formula  system  theory  remark  result
bare W(110) surface  reaction Mo(NMe2)4 → C8H23MoN4* + H* (by C-H scission; Mo(NMe2)4 = tetrakis(dimethylamido)molybdenum) at a full inhibitor layer of (dimethylamino)trimethylsilane (bound by SiMe3(NMe2) → SiC5H14N* + ½ H2; 2.0 per nm²), at a gas pressure of 10 Pa, in a 1.48 nm² simulation cell  transition-state theory on r2SCAN+rVV10  not checked against measurements; a product has no bond to the surface, and might desorb; an unconfirmed saddle; with estimated vibrations  log10 of the net rate per site in s⁻¹, ignoring competing reactions (150 °C) -15.5; log10 of the net rate per site in s⁻¹, ignoring competing reactions (250 °C) -13.7; log10 of the net rate per site in s⁻¹, ignoring competing reactions (350 °C) -12.5
amorphous SiO2 with 4.1 OH/nm²  reaction FC6H4NH2 → C6H5FN* + H* (by N-H scission, opening one of the surface's Si-O bonds), at a gas pressure of 10 Pa, in a 1.45 nm² simulation cell  transition-state theory on r2SCAN+rVV10  this method missed its lab check on sticking probabilities; one patch of a glass that a learned potential made; the product can fall back, so it assumes a further step that takes 1 s; the slab has a lower form; with estimated vibrations  log10 of the net rate per site in s⁻¹, ignoring competing reactions (150 °C) -10.2; log10 of the net rate per site in s⁻¹, ignoring competing reactions (250 °C) -10.0; log10 of the net rate per site in s⁻¹, ignoring competing reactions (350 °C) -10.7; log10 of the net rate per site in s⁻¹, ignoring competing reactions (450 °C) -11.3
β-Si3N4(0001) with 6.0 OH and 6.0 NH per nm²  reaction O-H* + butanal → O-(butanal·H)*, 1.50 nm² cell, gas at 10 Pa  transition-state theory on HSE06-D3(BJ)//r2SCAN+rVV10  r2SCAN+rVV10 missed its lab check on sticking probabilities; an unconfirmed saddle; the product can fall back, so it assumes a further step that takes 1 s; the slab has a lower form; with estimated vibrations  log10 of the net rate per site in s⁻¹, ignoring competing reactions (150 °C) -5.3; log10 of the net rate per site in s⁻¹, ignoring competing reactions (250 °C) -7.1; log10 of the net rate per site in s⁻¹, ignoring competing reactions (350 °C) -8.3; log10 of the net rate per site in s⁻¹, ignoring competing reactions (450 °C) -9.1
bare Ru(0001) surface  reaction HfCp(NMe2)3 → C11H22HfN3* + H* (by C-H scission; HfCp(NMe2)3 = (cyclopentadienyl)tris(dimethylamido)hafnium) at a full inhibitor layer of butanethiol (bound by BuSH → C4H9S* + ½ H2; 5.7 per nm²), at a gas pressure of 10 Pa, in a 1.57 nm² simulation cell  transition-state theory on rev-vdW-DF2//r2SCAN+rVV10  not checked against measurements; a surface atom is drawn up, over an unknown barrier; from a constrained structure, not a true saddle; the final products' energy is unknown; the inhibitors move aside, over an unknown barrier; with estimated vibrations  log10 of the net rate per site in s⁻¹, ignoring competing reactions (150 °C) -73.8; log10 of the net rate per site in s⁻¹, ignoring competing reactions (250 °C) -61.1; log10 of the net rate per site in s⁻¹, ignoring competing reactions (350 °C) -52.3
amorphous Al2O3 with 7.2 OH/nm²  reaction MoCl5 → MoCl4* + Cl* at a full inhibitor layer of iodoethane (bound by EtI + H* → C2H5* + HI; 4.5 per nm²), less one molecule per cell,, at a gas pressure of 10 Pa, in a 1.11 nm² simulation cell  transition-state theory on rev-vdW-DF2//r2SCAN+rVV10  not checked against measurements; a higher saddle may lie on the way; a product has no bond to the surface, and might desorb; a surface atom is drawn up, over an unknown barrier; an unconfirmed saddle; one patch of a glass that a learned potential made; other bonds change too; the product can fall back, so it assumes a further step that takes 1 s; the slab has a lower form; with estimated vibrations  log10 of the net rate per site in s⁻¹, ignoring competing reactions (250 °C) -0.2; log10 of the net rate per site in s⁻¹, ignoring competing reactions (400 °C) -2.4; log10 of the net rate per site in s⁻¹, ignoring competing reactions (550 °C) -4.4
amorphous HfO2 with 6.7 OH per nm²  reaction [C6H5N]H* + Ru(EtCp)2 → [C6H5N]Ru(EtCp)* + EtCpH (Ru(EtCp)2 = bis(ethylcyclopentadienyl)ruthenium) at a full inhibitor layer of aniline (bound by aniline + OH* → C6H6N* + H2O; 4.2 per nm²), less one molecule per cell,, 1.19 nm² cell, gas at 10 Pa  transition-state theory on optB88-vdW//r2SCAN+rVV10  not checked against measurements; one patch of a glass that a learned potential made; with estimated vibrations  log10 of the net rate per site in s⁻¹, ignoring competing reactions (150 °C) -21.9; log10 of the net rate per site in s⁻¹, ignoring competing reactions (250 °C) -18.1; log10 of the net rate per site in s⁻¹, ignoring competing reactions (350 °C) -15.5